First-principles data

ωB97X-D3(BJ) run on gas-phase silylation Cu(dmap)2 + SiH2Cl2 → Cu(SiHCl2)(dmap) + Hdmap, Hdmap: 1-dimethylamino-2-propanol, dmap: 1-dimethylamino-2-propoxide finished: d(Cu–Si) of the new bond in the first product = 2.30 Å, Mayer bond order (MBO) of the newly formed Cu–Si bond in the first product = 0.92, q_Hirshfeld(Cu) in product 1 = 0.48 e, r_H–O (new bond in product 2) = 0.97 Å, Mayer bond order of the new H-O bond in the second product = 0.96